Task: estimate the RPBE result for one adsorbed Ni atom on a (110)-oriented W substrate compressed by 3% along both in-plane directions (remark: the same calculation in r2SCAN+rVV10 missed its lab check on metal adatoms).
Answer: energy of adsorption from the free atom (negative for stable adsorption) -4.323 eV

Q: What does r2SCAN+rVV10 give for the etch step (*O)3SiCl + H2O(g) → (*O)2SiCl(OH) + *OH (H2O breaking the Si-O back bond) on (101) surface of α-cristobalite SiO2 with 4.9 chlorine atoms per square nanometer (A_cell = 1.63 nm²)?
A: The energy of the highest occupied state of the initial slab, referenced to vacuum is -8.57 eV, the position of the slab's lowest empty level prior to reaction, with the vacuum level set to zero is -1.77 eV and the change in outward dipole moment per cell from the initial surface to the adsorbed products is 0.19 e Å.

Q: What does harmonic transition-state theory on r2SCAN+rVV10//rev-vdW-DF2 give for the reaction SiH2SiH2* → 2 SiH2* on Ni-terminated δ-Ni2Si(100) (axes b < a < c) precovered with 13.4 Si per nm² (slab cell with a surface area of 1.05 nm²) (remark: the same calculation in rev-vdW-DF2 missed its lab check on clean surfaces' barriers; the surface itself rearranges; the barrier may be too high, as the path starts above the reactants' lowest state; the saddle has no imaginary mode on a rigid slab)?
A: The 200 °C forward rate constant, log10(k/s⁻¹) is 1.5, the 300 °C forward rate constant, log10(k/s⁻¹) is 3.4 and the 400 °C forward rate constant, log10(k/s⁻¹) is 4.7.

Task: estimate the LAK on r2SCAN geometries result for a Ga atom (with a share of the trapped electrons; neighbours O at 1.86, 1.89 and 1.91 Å; nearest metal Ga at 2.67 Å; 1.63 Å from the defect) at an O vacancy (charge 0; the missing O was bonded to 3 Ga; nearest metals Ga at 1.6 Å, Ga at 1.7 Å, Ga at 2.3 Å, Ga at 2.9 Å and Ga at 3.1 Å) in a-In-Ga-O (cation ratio In:Ga = 1:2) (remark: such values missed their lab check; a learned potential made the glass).
Answer: ⁷¹Ga NMR quadrupolar coupling parameter C_Q -12.4 MHz and η (EFG) 0.53

Q: What does r2SCAN on HSE06 geometries give for the N_{O}-N_{O} associate in B1 magnesium oxide (charge +1, spin 1/2, about D2h symmetry, nucleus: N with 1 N at 1.47 Å and 4 Mg at 1.97 to 2.25 Å, part of the defect and with the most spin, mean of 2 alike) (remark: this charge is never the stable one; in a test radical the isotropic part was over 25% off the all-electron value)?
A: The ¹⁴N isotropic hyperfine coupling constant is 24.5 MHz and the ¹⁴N anisotropic hyperfine constant b (A∥ = a + 2b) is 22.4 MHz.

Q: What does rev-vdW-DF2 on r2SCAN+rVV10 geometries give for a single H atom on free-standing single-layer 1H-WS2 with a monovacancy in the upper S plane (remark: r2SCAN+rVV10 missed the one such barrier measured; partly strain, at r2SCAN+rVV10's lattice constant)?
A: The energy relative to an adatom on the pristine sheet, at the transition state for passing through is 0.29 eV.

Q: What does r²SCAN give for cleavage through a sheet of In on Rh sites in the (111) plane of Rh in Fm-3m (4.0 In per nm² or 1 per 4 primitive cells of the plane, neutral cell, cut between atomic planes 2.19 Å apart) (remark: not checked against measurements; r2SCAN probably overstates the clean faces' magnetism)?
A: The rigid ΔW_sep per In atom (doped minus pure crystal) is -0.81 eV, the critical cleavage stress σc for rigid separation is 30.6 GPa and the relative change in peak traction with respect to the pure crystal is -11.5 %.

Q: What does r2SCAN+rVV10 give for a CuInP2S6-type monolayer of AgScP2S6 (in a form with no polar shift, on the polar form's lattice) (remark: not checked against measurements; it has no polar well)?
A: The total energy referenced to the polar configuration is -0.01 meV per 10-atom cell.

Q: What does LAK on r2SCAN geometries give for an O atom (bonded to 1 In, 1 Ga and 1 Zn; 3.31 Å from the defect) at interstitial H (charge +1; as a hydroxyl; nearest metals Ga at 2.5 Å, Ga at 2.5 Å, Zn at 2.6 Å, In at 2.7 Å and In at 2.7 Å) in a-InGaZnO (In:Ga:Zn = 2:1:2) (remark: such values missed their lab check; a learned potential made the glass; includes a lasting rearrangement of the glass)?
A: The electric quadrupole coupling constant C_Q of the O-17 nucleus is 4.62 MHz.

Task: estimate the HSE06 ΔSCF on r2SCAN geometries result for the Si_{Ga}-Cu_{Ga} associate in zinc blende gallium arsenide (charge -1, atom: Si with 4 As at 2.37 to 2.41 Å, part of the defect) (remark: such values missed their lab check; one k-point can split like atoms by about 0.3 eV; the frozen core may make Si's shifts 10 to 20% too large).
Answer: Si 2p XPS chemical shift vs. Si on the Ga site (q = +1) -0.60 eV

Q: What does GGA-PBEsol give for cation–anion codoped Pca2₁ ZrO2 (V on 3.12% of cation sites, N on 1.56% of anion sites) (mechanically free, single SQS configuration Zr31VO63N, uniform polarization flip, spacer layers turn polar and polar layers turn into spacers) (remark: not checked against measurements)?
A: The ferroelectric switching energy barrier is 35.8 meV per formula unit, the energy of the polarization-reversed state with respect to the starting state, for a fixed dopant arrangement is 7.1 meV per formula unit and the ferroelectric polarization Ps along c, half of the total reversal 2P_s is 51.1 μC/cm2.

Q: What does CCSD(T)//ωB97X-D3(BJ) give for the protonolysis reaction HfF3I(g) + HI(g) → HfF2I2(g) + HF(g) (remark: the same calculation in ωB97M-V missed its lab check on transition metals' reaction enthalpies)?
A: The ΔH_rxn at 298 K is 34.5 kJ mol⁻¹.

Task: estimate the transition-state theory on HSE06-D3(BJ)//r2SCAN+rVV10 with a ωB97M-V cluster correction result for the etch step (*N)2(*NH)SiF + HF(g) + H2O(g) → (*N)(*NH)SiF2 + *NH + H2O(g) (HF breaking the Si-N back bond (to *N), with H2O as the proton's relay) on β-Si3N4(0001) with a mixed termination of 6.0 NH and 6.0 F per nm² (A_cell = 1.50 nm²) (remark: r2SCAN+rVV10 missed its lab check on barriers).
Answer: log₁₀ of the surface reaction rate constant k (s⁻¹) from the adsorbed state at 25 °C -12.0, log₁₀ of the surface reaction rate constant k (s⁻¹) from the adsorbed state at 250 °C -2.5 and log₁₀ of the surface reaction rate constant k (s⁻¹) from the adsorbed state at 600 °C 2.5

Task: estimate the ωB97M-V/C-PCM//B3LYP-D4 result for the combined attack of H3PO4 and H3O⁺ on a Si(OSiH3)3-OH cluster representing SiO2 with Si–O bond rupture in aqueous medium (with 3 extra water molecules treated explicitly, 1 mol L⁻¹ preassembled etchant, via an associative pathway) (remark: this method missed its lab check; in ωB97M-V/SMD it lies below a neighboring minimum, so is no barrier from that side).
Answer: Gibbs energy at 25 °C of the second transition state, where the silicon–oxygen bond breaks, referenced to infinitely separated reactants 69.3 kJ mol⁻¹

Q: What does ωB97M-V/SMD//B3LYP-D4 give for the first transition state in the aqueous cleavage of the Si-O bond of Si(OH)F2-OH by H3PO4 with H3O⁺ (3 further explicit waters, etchant at 1 mol/L, its parts already together, associative path; at this point: Si-O forms)?
A: The WBI of the Si–O bond to the leaving group is 0.73, the IAO net charge q(Si) of the central atom is 2.06 e, the IAO partial charge of the leaving oxygen atom is -0.87 e and the WBI of the forming Si–O bond is 0.10.

Task: estimate the HSE06 ΔSCF on r2SCAN+rVV10 geometries result for an N atom (bonded to C and Ta; accepting an H bond from O) of intact adsorbed Ta(NtBu)(NEt2)3 on a-Al2O3 functionalized with OH at 7.2 groups/nm² (0.45 nm⁻² coverage) (remark: not checked against measurements; one small patch, and a learned potential made the glass; the surface is metastable, as it has a lower form; at best metastable, as a reacted form is lower).
Answer: core-level N 1s binding-energy shift (relative to N bonded to C and Ta in gaseous Ta(NtBu)(NEt2)3) -0.52 eV

Q: What does r2SCAN with semicore states give for an O atom (bonded to 3 In and 1 Ga at 2.04 to 2.29 Å) in amorphous In-Ga oxide (In:Ga = 3:1) (defect-free, quenched sample 7) (remark: such values missed their lab check; a learned potential made the glass)?
A: The electric quadrupole coupling constant C_Q of the O-17 nucleus is 3.61 MHz.

Task: estimate the rev-vdW-DF2 result for Zn(hfac)* → Zn* + hfac* over Cu(111), hfac being hexafluoroacetylacetonate (hfac: hexafluoroacetylacetonate) (remark: this method puts whole depositions too far uphill).
Answer: ΔE of reaction with adsorbates at infinite separation 0.82 eV

Q: What does HSE give for interstitial O near the monoclinic HfO2(001)/amorphous SiO2 interface (2.1 Å into the monoclinic HfO2 from interface 1, bonded to 1 O at charge +2, bonded to 1 Hf + 2 Si at charge -2) (remark: one site in one model; a metastable level; includes a wider rearrangement of the stack; the defect moves or rebonds away from this site; not converged with the cell's size; this method missed its lab check)?
A: The 0/-1 transition energy with respect to the valence-band top of monoclinic HfO2 is 2.74 eV, the thermodynamic transition level (0/-1) below the monoclinic HfO2 CBM is 2.94 eV, the Et − Ev (0/-1), a-SiO2 is 3.28 eV, the thermodynamic transition level (0/-1), energy below the conduction band minimum of amorphous SiO2 is 4.19 eV, the -1/-2 transition energy with respect to the valence-band top of monoclinic HfO2 is 1.96 eV and the thermodynamic transition level (-1/-2) below the monoclinic HfO2 CBM is 3.72 eV.

Q: What does PBE0-D3(BJ)//ωB97X-D3(BJ) give for the gas-phase dissociative ionization e⁻ + Fe(CO)4(PMe3) → Fe(CO)4 + PMe3⁺ + 2 e⁻ (remark: not checked against measurements; the double hybrid and the other functionals disagree; a ground state's spin is unsure)?
A: The thermodynamic threshold (T = 0 K) is 9.66 eV.

Q: What does transition-state theory on HSE06-D3(BJ)//r2SCAN+rVV10 with a CCSD(T) cluster correction give for the etch step (*C)3CH + H(g) → (*C)2CH2 + *C• (H• breaking the C-C back bond) on H-terminated diamond(111), one H per top-layer C atom (A_cell = 0.88 nm²) (remark: this method missed its lab check on barriers; a lower path may exist; semilocal DFT tends to lower or remove radicals' barriers)?
A: The log base 10 of the number of barrier crossings per second per open site from the gas at 25 °C and 1 Torr is -35.9, the log base 10 of the number of barrier crossings per second per open site from the gas at 250 °C and 1 Torr is -18.4 and the log base 10 of the number of barrier crossings per second per open site from the gas at 600 °C and 1 Torr is -9.1.

Q: What does r2SCAN+rVV10//rev-vdW-DF2 give for HCOOH on acac-precovered Ir(211) (1.6 acac/nm²) (1.82 nm² cell, acac: acetylacetonate) (remark: the same calculation in rev-vdW-DF2 missed its lab check on clean surfaces; the layer rearranges into a lower form than its reference; the search may have missed a lower arrangement of the layer; the clean surface's cell may differ in width)?
A: The ΔE_ads relative to the clean surface (positive = weaker adsorption) is 0.13 eV.

Q: What does r²SCAN give for an O atom (bonded to 3 Ga and 1 Zn; to 2 Ga and 2 Zn without the defect; 3.26 Å from the defect) at interstitial H (charge -1; as a hydroxyl; nearest metals Ga at 2.3 Å, Ga at 2.4 Å, Ga at 2.4 Å, Zn at 2.7 Å and Ga at 3.1 Å) in a-Ga-Zn-O (cation ratio Ga:Zn = 5:1) (remark: not checked against measurements; a learned potential made the glass; metals trap two of the electrons; includes a lasting rearrangement of the glass; without the cell's charged background, about 0.2 eV higher per unit of positive charge; with the core hole its sign may differ)?
A: The O 1s BE shift (initial state only) vs. mean O BE of the defect-free film is 0.08 eV and the defect-induced initial-state shift in the O 1s binding energy of the same atom is 0.54 eV.

Task: estimate the RPBE on r2SCAN+rVV10 geometries result for a shorted FeCAP made of (001)-oriented Pca21 Hf0.5Zr0.5O2 and Mo(110) electrodes (N = 8 cation planes, ordered solid solution, bcc Mo coherently strained to the film, abrupt single-domain slab, P measured from cubic Fm-3m fluorite, one monolayer of Pt in place of the top electrode's first plane, polarized away from the top interface) (remark: the same calculation in HSE06 missed its lab check; an electrode reconstructed).
Answer: n-type SBH (polarization away from the interface) 1.98 eV, electron injection barrier at the electrode to which the polarization points 1.31 eV, hole barrier Φh at the interface with negative bound polarization charge 2.13 eV and p-type SBH (polarization into the interface) 2.81 eV

Q: What does GGA-PBEsol give for anatase TiO2 with 4 V for Ti and 1 Ti vacancy in 12 formula units (lowest arrangement found, stress-free, space group P1, the ideal anatase cell's axes a ≤ b) (remark: not checked against measurements)?
A: The length of lattice vector a is 3.751 Å, the unit cell parameter b is 3.774 Å, the unit cell parameter c is 9.339 Å, the cell volume divided by the number of formula units is 33.05 Å³ and the maximum lattice angle deviation from 90° is 0.5 degrees.

Q: What does CCSD(T)//ωB97X-D3(BJ) give for the gas-phase dissociative ionization e⁻ + SbH(iPr)2 → Sb(iPr)2 + H⁺ + 2 e⁻ (remark: not checked against measurements)?
A: The thermodynamic threshold (T = 0 K) is 16.42 eV.

Task: estimate the r2SCAN-D4/SMD//B3LYP-D4 result for the aqueous oxidation of the Si-Si bond of Si(OH)3-SiH2CH3 (a cluster model of carbon-doped silicon) by HO2⁻ (3 extra explicit H2O, [etchant] = 1 M, multistep oxidation pathway) (remark: this method missed its lab check).
Answer: Δ‡G at 25 °C (greatest increase from the reactants or any preceding local minimum) 40.6 kJ mol⁻¹ and lg(k/s⁻¹) per bond from Eyring theory at 25 °C and c(etchant) = 1 mol/L 5.7

Task: estimate the PBEsol on rescaled r2SCAN geometries result for P trapped at a vacancy of Mo in MoN in Pnma (P next to 3 N, including the vacancy's formation, P taken from PH3 with release of H2, removed Mo referred to the pure element) (remark: not checked against measurements; the defect's cell may have distorted, which slightly raises its energy).
Answer: solution energy E_sol excluding zero-point energy 3.51 eV and energy of dissolution (r2SCAN ZPVE included) 3.34 eV

Q: What does RPBE on r2SCAN geometries give for lithium in place of an tantalum atom in amorphous Ta40W35Si25 (site average) (remark: not checked against measurements; a learned potential made the glass; only 2 sites gave a value)?
A: The energy of substitution with Li and Ta chemical potentials taken from the bulk elements is 0.87 eV.

Task: estimate the GGA-PBEsol result for the V_{Be}-Ca_{Be} associate in wurtzite beryllium oxide (most stable configuration on the diffusion path) (remark: a rival form or path lies close; not checked against measurements).
Answer: relaxation volume for q = -2, EF at the VBM 19.1 Å³ and defect relaxation volume in charge state -2 at EF = E_CBM 3.7 Å³

Q: What does r²SCAN give for an O atom (bonded to 3 In and 1 Zn; 3.06 Å from the defect) at an O vacancy (charge +2; the missing O was bonded to 1 In and 3 Zn; nearest metals Zn at 1.8 Å, In at 2.5 Å, Zn at 2.5 Å, Zn at 2.6 Å and In at 3.3 Å) in a-In-Zn-O (cation ratio In:Zn = 1:2) (remark: not checked against measurements; a learned potential made the glass; includes a lasting rearrangement of the glass; without the cell's charged background, about 0.2 eV higher per unit of positive charge; with the core hole its sign may differ)?
A: The O 1s BE shift (initial state only) vs. mean O BE of the defect-free film is 0.13 eV and the defect-induced initial-state shift in the O 1s binding energy of the same atom is 0.20 eV.

Task: estimate the GGA-PBEsol result for Ce-doped antipolar orthorhombic Pbca ZrO2 with 6.25% of the cation sites occupied by Ce (in-plane cell vectors of the polar phase's (001) plane scaled by +2% biaxial strain, own orientation of lowest energy, one special quasi-random Zr30Ce2O64 cell) (remark: not checked against measurements).
Answer: shortest cell edge in the pseudocubic setting 4.967 Å, length of the middle pseudocubic axis 5.179 Å and largest pseudocubic lattice parameter 5.379 Å